r²SCAN predicts that InScS₃ (P2/m) has a hole effective mass (harmonic mean over directions) of 1.188 m₀. rev-vdW-DF2 predicts that ZnSnSSe (P3m1) ((0001) in-plane biaxial strain of +2%) has a hole effective mass (harmonic mean over directions) of 0.360 m₀, an E(ε) − E(0) of 5.935 meV/atom and a direction-averaged in-plane stress σip (positive for tension) of 1.838 GPa. HSE06+D3(BJ) predicts that C₁₀H₄Cl₅NO₂S (P1̄) (-2% strain applied along the [001] axis) (remark: doubtful) has a hole effective mass (harmonic mean over directions) of 4.026 m₀. r²SCAN gives In₂LiAgTe₄ (Aem2) a hole effective mass (harmonic mean over directions) of 0.466 m₀. LDA gives C₁₉Cr₂Fe₃O₁₉Sb₂ (P1̄) (-2% strain applied along the [010] axis) (remark: doubtful) a hole effective mass (harmonic mean over directions) of 3.972 m₀. MS2 gives Al₅GaP₅As (P3m1) a hole effective mass (harmonic mean over directions) of 0.416 m₀. LAK gives AlO (Imm2) ((010) in-plane biaxial strain of -1%) a hole effective mass (harmonic mean over directions) of 1.385 m₀, an E(ε) − E(0) of 2.654 meV/atom and a direction-averaged in-plane stress σip (positive for tension) of -2.665 GPa. rVV10 predicts that skippenite (Bi₂Se₂Te) has a hole effective mass (harmonic mean over directions) of 0.170 m₀.